Computed values

Mo2Te3Se in P3m1 was studied in r2SCAN+rVV10, where its O₂ uptake by weight in the first reaction step equals 7.3 %.
Within r2SCAN+rVV10, tetragonal NaGaSe₂ in I4/mcm is found to have an O₂ uptake by weight in the first reaction step of 6.8 %.
tetragonal Na₂MgAs₂ in P4/mbm was studied in r2SCAN+rVV10, where its O₂ uptake by weight in the first reaction step equals 7.3 %.
tetragonal ZnWS₄ in I-4 was studied in r2SCAN+rVV10, where its O₂ uptake by weight in the first reaction step equals 12.7 %.
Within r2SCAN+rVV10, orthorhombic NiWS₄ in Ibam is found to have an O₂ uptake by weight in the first reaction step of 12.9 %.
orthorhombic MgSn₂Sb₂ in Cmc2₁ was studied in r2SCAN+rVV10, where its O₂ uptake by weight in the first reaction step equals 3.2 %.
monoclinic CuMg₂InSe₄ in Cm was studied in r2SCAN+rVV10, where its O₂ uptake by weight in the first reaction step equals 2.9 %.
Within r2SCAN, simple cubic barium bismuth oxide is found to have an O₂ uptake by weight in the first reaction step of 2.0 %.
Within r2SCAN, cubic AcRhO₃ in Pm-3m is found to have an O₂ uptake by weight in the first reaction step of 2.9 %.
Within r2SCAN, HgTeS3 in R3c is found to have an O₂ uptake by weight in the first reaction step of 13.2 %.
Within r2SCAN, orthorhombic TiGe₂N₄ in Imma is found to have an O₂ uptake by weight in the first reaction step of 12.8 %.
cubic Cu₆GeWS₈ in F-43m was studied in r2SCAN, where its O₂ uptake by weight in the first reaction step equals 2.7 %.
Within r2SCAN+rVV10, tetragonal LiCuIn₂Te₄ in I-4 is found to have an O₂ uptake by weight in the first reaction step of 3.9 %.
Within r2SCAN+rVV10, monoclinic dicopper selenide in C2/m is found to have an O₂ uptake by weight in the first reaction step of 3.9 %.